{"compound": "amorphous InGaZnO4 (a-InGaZnO4)", "system": "Ga atom (bonded to 4 O; to 5 O without the defect; 2.14 Å from the defect) at an O vacancy holding one H (charge -1; as H on metal; the missing O was bonded to 1 In, 1 Ga and 1 Zn; nearest metals In at 1.8 Å, Zn at 1.9 Å, Ga at 2.1 Å, In at 2.7 Å and In at 3.5 Å)", "method": "r²SCAN", "remark": "such values missed their lab check; a learned potential made the glass; it may ionize in a larger cell; metals trap two of the electrons, and in HSE06 such forms are almost never as stable as charge +1", "⁷¹Ga QCC (C_Q) [MHz]": 29.4, "quadrupolar asymmetry": 0.84}
{"compound": "AlMe2Cl adsorbed on fluorinated anatase TiO2(101), with 5.2 terminal F and 5.2 bridging F per nm²", "system": "coverage 0.86 per nm², intact", "method": "HSE06-D3//r2SCAN+rVV10", "remark": "not checked against measurements; counts from the monomer, though the vapour can be largely dimers; a bond of the surface opens", "adsorption energy, defined as E(adsorbate/surface) − E(surface) − E(free adsorbate) [eV]": -0.81}
{"compound": "isolated system of one neutral strontium atom and one neutral tin atom", "system": "lowest electronic state found, relative to the separate atoms", "method": "scalar-relativistic ωB97M-V", "remark": "not checked against measurements", "V(r = 2.2 Å) [eV]": 3.118, "V(r = 2.4 Å) [eV]": 1.278, "V(r = 2.6 Å) [eV]": -0.028, "V(r = 2.8 Å) [eV]": -0.692}
{"compound": "dipolar dissociation (DD) channel e⁻ + SiH3Cl → H⁻ + [SiH2Cl]⁺ + e⁻ (gas phase)", "method": "PBE0-D3(BJ)//ωB97X-D3(BJ)", "remark": "not checked against measurements", "thermochemical threshold at 0 K [eV]": 11.08}
{"compound": "3C-SiC (F-43m) containing 3.0×10²¹ cm⁻³ of substitutional Al_Si (6.25% of the Si sublattice)", "system": "periodic array of neutral dopants, at the undoped r2SCAN lattice, no spin-orbit coupling", "method": "LAK on r2SCAN geometries", "remark": "the same calculation in HSE06 missed its lab check", "optical mass m_opt of the pristine host in the rigid-band approximation (RBA) at equivalent hole doping [mₑ]": 0.736, "unscreened ħω_p (undoped host, rigid bands, same hole concentration) [eV]": 2.38}
{"compound": "Mo", "space_group": "Im-3m", "system": "free-standing 0.46 nm thick (111) film, 5 atomic layers, 300 K, current along [10-1]", "method": "RPBE on rescaled r2SCAN geometries", "remark": "not checked against measurements; very sensitive to the Fermi level", "ballistic-limit G/W [G₀/nm]": 1.62, "specific ballistic conductance Gb/A [×10¹⁵ S/m²]": 0.274, "specific ballistic conductance (G/A) divided by its bulk value": 0.235, "relative conductivity σ/σ_bulk (constant-τ approximation, same τ for both)": 0.0693}
{"compound": "non-crystalline In–Ga–Zn oxide with [In]:[Ga]:[Zn] = 2:1:2", "system": "Ga atom (bonded to 4 O; 3.74 Å from the defect) at interstitial H (charge -1; as a hydroxyl; nearest metals Zn at 2.3 Å, Ga at 2.5 Å, Ga at 2.5 Å, Zn at 2.6 Å and Zn at 2.8 Å)", "method": "r²SCAN", "remark": "such values missed their lab check; a learned potential made the glass; metals trap two of the electrons, and in HSE06 such forms are almost never as stable as charge +1", "⁷¹Ga QCC (C_Q) [MHz]": 19.1, "quadrupolar asymmetry": 0.73}
{"compound": "wurtzite Zn0.67Mg0.33O doped with Hf (2.08% of cation sites), charge-compensated by cation vacancies (2.08% of cation sites)", "system": "stress-free, one quasi-random Zn30Mg16HfO48 cell", "method": "PBEsol", "remark": "not checked against measurements", "square of the thickness-mode electromechanical coupling factor kt [%]": 18.8}
{"compound": "aluminium arsenide", "method": "HSE06 (as a correction to r2SCAN forces)", "length of lattice vector a [Å]": 5.676, "measured": "a = 5.66 Å (cubic, single crystal, 300 K)"}
{"compound": "reaction Ru(cyclo[CH2CHCHCHCHCH])(cymene)* → Ru(cymene)* + cyclo[CH2CHCHCHCHCH]* on Ru(0001)", "system": "cymene: p-cymene", "method": "RPBE//rev-vdW-DF2", "remark": "this method puts whole depositions too far uphill", "ΔEr (each adsorbed species calculated separately) [eV]": -1.90}
{"compound": "reaction Ir(MeCp)(chd)* → Ir(chd)* + (MeCp)* on Ir(111) precovered with 1.2 (MeCp) per nm²", "system": "1.61 nm² cell, chd: 1,3-cyclohexadiene", "method": "rev-vdW-DF2", "remark": "this method missed its lab check on clean surfaces' barriers; the path may rise further; only an estimate, as no saddle converged", "activation energy (Ea) relative to the adsorbed reactant state [eV]": 0.92}
{"compound": "amorphous SiO2 surface bearing 4.1 OH groups per nm²", "system": "Mo(CO)6 adsorbed, 1.45 nm² cell, gas at 10 Pa", "method": "transition-state theory on rev-vdW-DF2//r2SCAN+rVV10", "remark": "not checked against measurements; one patch of a glass that a learned potential made; the slab has a lower form", "log10 of the equilibrium fractional coverage by the intact molecule at 250 °C, ignoring reactions": -8.4}